Calculated properties

crystal  method  remark  result
isolated Pt adatom on Mo(211)  transition-state theory on PBEsol with r2SCAN+rVV10's prefactor  the same calculation in r2SCAN+rVV10 missed its lab check on barriers  per-path rate constant for hopping in the direction with the second-lowest barrier at 25 °C 2.2e-10 s⁻¹; per-path rate constant for hopping in the direction with the second-lowest barrier at 100 °C 5.1e-06 s⁻¹; per-path rate constant for hopping in the direction with the second-lowest barrier at 250 °C 0.49 s⁻¹; per-path rate constant for hopping in the direction with the second-lowest barrier at 400 °C 280 s⁻¹
single Zr atom on bare low-quartz SiO2(0001) whose surface is closed by siloxane bridges  transition-state theory on r2SCAN+rVV10  this method missed its lab check on barriers; the search for paths was incomplete  per-path rate constant for hopping in the direction with the second-lowest barrier at 25 °C 7.2e+09 s⁻¹; per-path rate constant for hopping in the direction with the second-lowest barrier at 100 °C 2.4e+10 s⁻¹; per-path rate constant for hopping in the direction with the second-lowest barrier at 250 °C 9.6e+10 s⁻¹
isolated Fe adatom on W(211)  transition-state theory on RPBE with PBEsol's prefactor  the same calculation in r2SCAN+rVV10 missed its lab check on barriers  per-path rate constant for hopping in the direction with the second-lowest barrier at 25 °C 3.9e-12 s⁻¹; per-path rate constant for hopping in the direction with the second-lowest barrier at 100 °C 2.5e-07 s⁻¹; per-path rate constant for hopping in the direction with the second-lowest barrier at 250 °C 0.075 s⁻¹; per-path rate constant for hopping in the direction with the second-lowest barrier at 400 °C 82 s⁻¹
a single Cu adatom on bare GaAs(110)  transition-state theory on rev-vdW-DF2 with r2SCAN+rVV10's prefactor  the same calculation in r2SCAN+rVV10 missed its lab check on barriers; the adatom is metastable, as it's lower once it enters or rearranges the surface; the prefactor is assumed, and may be tenfold off  per-path rate constant for hopping in the direction with the second-lowest barrier at 25 °C 950000 s⁻¹; per-path rate constant for hopping in the direction with the second-lowest barrier at 100 °C 1.8e+07 s⁻¹; per-path rate constant for hopping in the direction with the second-lowest barrier at 250 °C 5.3e+08 s⁻¹; per-path rate constant for hopping in the direction with the second-lowest barrier at 400 °C 3.5e+09 s⁻¹
a single Mg adatom on bare InP(110)  transition-state theory on rev-vdW-DF2 with r2SCAN+rVV10's prefactor  the same calculation in r2SCAN+rVV10 missed its lab check on barriers; the adatom is metastable, as it's lower once it enters or rearranges the surface  per-path rate constant for hopping in the direction with the second-lowest barrier at 25 °C 1.2e-06 s⁻¹; per-path rate constant for hopping in the direction with the second-lowest barrier at 100 °C 0.0071 s⁻¹; per-path rate constant for hopping in the direction with the second-lowest barrier at 250 °C 140 s⁻¹; per-path rate constant for hopping in the direction with the second-lowest barrier at 400 °C 34000 s⁻¹
isolated Ni adatom on Ir(110)  transition-state theory on r2SCAN+rVV10 with PBEsol's prefactor  this method missed its lab check on barriers; the program warned about an electronic state; the slab's magnetism may be an artefact  per-path rate constant for hopping in the direction with the second-lowest barrier at 25 °C 4.6e-11 s⁻¹; per-path rate constant for hopping in the direction with the second-lowest barrier at 100 °C 1.6e-06 s⁻¹; per-path rate constant for hopping in the direction with the second-lowest barrier at 250 °C 0.25 s⁻¹; per-path rate constant for hopping in the direction with the second-lowest barrier at 400 °C 190 s⁻¹
isolated Mg atom adsorbed on a bare, distorted cubic TaN(100) slab  transition-state theory on RPBE with rev-vdW-DF2's prefactor  the same calculation in r2SCAN+rVV10 missed its lab check on barriers; a soft, vacancy-free slab, unlike the real crystal  per-path rate constant for hopping in the direction with the second-lowest barrier at 25 °C 5e+06 s⁻¹; per-path rate constant for hopping in the direction with the second-lowest barrier at 100 °C 7.6e+07 s⁻¹; per-path rate constant for hopping in the direction with the second-lowest barrier at 250 °C 1.7e+09 s⁻¹; per-path rate constant for hopping in the direction with the second-lowest barrier at 400 °C 9.4e+09 s⁻¹
isolated S atom adsorbed on the bare (10-10) facet of wurtzite ZnO  transition-state theory on r2SCAN+rVV10  this method missed its lab check on barriers; assumes that the spin changes freely along the path  per-path rate constant for hopping in the direction with the second-lowest barrier at 25 °C 3.8e-11 s⁻¹; per-path rate constant for hopping in the direction with the second-lowest barrier at 100 °C 1.9e-06 s⁻¹; per-path rate constant for hopping in the direction with the second-lowest barrier at 250 °C 0.44 s⁻¹; per-path rate constant for hopping in the direction with the second-lowest barrier at 400 °C 410 s⁻¹